Calculated properties

compound & space group & method & magnetization M [Bohr magnetons per atom] \\
\hline
Ba$_3$In$_2$Sn$_3$ & Cmcm & r2SCAN+rVV10 & 0.0 \\
SrMg$_3$Cd$_{12}$Te$_{16}$ & I$\bar{4}$3m & HSEsol & 0.0 \\
BaSr$_2$MgSi$_2$O$_8$ & P$\bar{3}$m1 & HSE06 & 0.0 \\
Ba$_2$SrB$_{18}$ & P4/mmm & r²SCAN & 0.0 \\
Mg15SnNb32O96 & C2 & r²SCAN & 0.0 \\
Ba$_7$CaSn$_{12}$O$_{32}$ & Cm & r2SCANh & 0.0 \\
Ba$_4$Cu & R$\bar{3}$m & optB86b-vdW & 0.0 \\
indium triphosphide & R$\bar{3}$m & r²SCAN & 0.0 \\